{"formula": "wurtzite AlN", "sg": "P63mc", "case": "Si on Al's site next to a vacancy of N, charge +1, spin 1/2, about Cs symmetry, nucleus: Al with 4 N at 1.87 to 1.92 Å, 3.09 Å from the atom with the most spin, mean of 2 alike", "xc": "DD-PBE0 on HSE06 geometries", "²⁷Al nuclear quadrupole coupling constant (NQCC) [MHz]": 3.68, "Voronoi atomic spin population ρ [electrons]": 0.007}
{"formula": "corundum (Al2O3)", "case": "gallium-carbon pair (GaAl–CO), charge +3, spin 1/2, about C1 symmetry, nucleus: Al with 5 O at 1.76 to 2.08 Å and 1 C at 2.16 Å, 2.16 Å from the atom with the most spin", "xc": "r²SCAN on HSE06 geometries", "²⁷Al nuclear quadrupole coupling constant (NQCC) [MHz]": 5.69, "Voronoi atomic spin population ρ [electrons]": 0.035}